Co2Dy3Ge4 [C2/m] by DFT (r2SCAN) → net moment without 4f moments 0.00 μB per formula unit
DyMn2Ge2 [I4/mmm] by DFT (r2SCAN) → net moment without 4f moments 0.00 μB per formula unit
Ho5Si3B [P6_3/mcm] by DFT (r2SCAN) → net moment without 4f moments 0.00 μB per formula unit
Mn2DySi2 [I4/mmm] by DFT (r2SCAN) → net moment without 4f moments 0.00 μB per formula unit
Nd6TcO12 [R-3] by DFT (r2SCAN) → net moment without 4f moments 1 μB per formula unit, magnetisation without 4f moments 0.040 T
ErCrO4 [I41/a] by r2SCAN+U → net moment without 4f moments 0.00 μB per formula unit
MnNiDy2O6 double perovskite by r2SCAN+U → net moment without 4f moments 5 μB per formula unit, magnetisation without 4f moments 0.54 T
Ba2Sm2Fe4O11 [Cmmm] by r2SCAN+U → net moment without 4f moments 0.00 μB per formula unit
AlCo2Nd2 [Immm] by DFT (r2SCAN) → net moment without 4f moments 2.35 μB per formula unit, magnetisation without 4f moments 0.27 T, spin polarisation at Fermi level percent without 4f moments -9
TlCdPr [P6_3/mmc] by DFT (r2SCAN) → net moment without 4f moments 0.28 μB per formula unit, magnetisation without 4f moments 0.040 T, spin polarisation at Fermi level percent without 4f moments -29
quadruple perovskite TmCu3Mn4O12 [Im-3] by r2SCAN+U (remark: 4f levels left out) → net moment without 4f moments 10.00 μB per formula unit, magnetisation without 4f moments 0.61 T, spin polarisation at Fermi level percent without 4f moments 100
Cu2DyNaF8 [I422] by DFT (r2SCAN) → net moment without 4f moments 0.00 μB per formula unit
ScPrGe [I4/mmm] by DFT (r2SCAN) → net moment without 4f moments 1 μB per formula unit, magnetisation without 4f moments 0.15 T, spin polarisation at Fermi level percent without 4f moments 52
Ni13Tb3B2 [P6/mmm] by DFT (r2SCAN) → net moment without 4f moments 0.00 μB per formula unit
perovskite-type Rh3NdB by DFT (r2SCAN) → net moment without 4f moments 0.62 μB per formula unit, magnetisation without 4f moments 0.095 T, spin polarisation at Fermi level percent without 4f moments -16
LT-TiTbGe by DFT (r2SCAN) → net moment without 4f moments 0.47 μB per formula unit, magnetisation without 4f moments 0.087 T, spin polarisation at Fermi level percent without 4f moments -31